Calculated properties

Crystal; Symmetry; Case; Functional; Remark; Result
RuCo2PtAl4; C2/m; -; vdW-DF; -; density of states within about 0.4 eV of the Fermi level 0.354 states/eV per atom
Pd3AuSn2Sb6; R-3; substitutional Cd impurity at the Pd site, on 1 of 6 sublattice sites; HSE; -; density of states within about 0.4 eV of the Fermi level 0.374 states/eV per atom
Pd3AuTe8; C2/m; neutral Au-on-Pd antisite (site 2 of 2), 36-atom cell, from the pure elements; HSE; doubtful: it includes the strain energy of another functional's geometry; formation energy 1.0 eV
BeCu2I4; I-42m; substitutional Zn impurity at the Cu site, on 1 of 10 sublattice sites; r²SCAN; -; "lattice constant a 6.123 Å; lattice constant c 11.38 Å; mean distance from the doped site to its 4 nearest neighbours 2.893 Å; change in volume per atom 2.674 %"
W2RuNi; I4/mmm; (100) surface, 3.8 Å film; HSE; -; computed band gap 0.0 eV
La5AgZn4; P4/mmm; -; PET-OMat-S (machine-learned potential); -; formation energy -0.3 eV/atom
orthorhombic NiGe; Pnma; (001) surface, 11.5 Å film; optB86b-vdW; doubtful: it includes the strain energy of another functional's geometry; surface energy 1.7 J/m2
MgRh6Si4; P-6m2; neutral Si antisite on the Rh site (5-fold site), 33-site supercell; GGA-PBEsol; -; density of states within about 0.4 eV of the Fermi level 0.342 states/eV per atom
AgInSe2; R-3m; -; N12; -; density of states within about 0.4 eV of the Fermi level 0.357 states/eV per atom
Cd2HgS2Se; Imm2; -; rev-vdW-DF2; doubtful: it includes the strain energy of another functional's geometry; formation energy -0.5 eV/atom
Ti5Nb3C4; Cm; neutral B at an interstitial site, 24-site supercell; HSEsol; -; density of states within about 0.4 eV of the Fermi level 0.381 states/eV per atom
Sr2GeO4; P21/m; (110) surface, 7.9 Å film; r²SCAN; -; surface energy 1.0 J/m2
Fe4CoGa; P4/mmm; -; r²SCAN; -; "lattice constant a 2.955 Å; lattice constant c 8.191 Å; density 8.171 g/cm³; mean distance to the nearest neighbour 2.492 Å; shortest distance between two atoms 2.488 Å"
Fe2Co3Pt2Ni; C2; substitutional Ag impurity at the Ni site, on 1 of 4 sublattice sites; HSE; doubtful: it includes the strain energy of another functional's geometry; substitution energy 0.7 eV
AgInGa4Te8; C2; substitutional Cd impurity at the Ga site (site 2 of 3), 12.5% Cd substitution; r²SCAN; doubtful: the moment doesn't fit the electron count, so bands are partly filled on this k-mesh; "computed widest gap near the Fermi level 0.366 eV; computed gap between filled and empty levels 0.000 eV"
FePtCu; Imm2; -; HSE; doubtful: it includes the strain energy of another functional's geometry; formation energy -0.3 eV/atom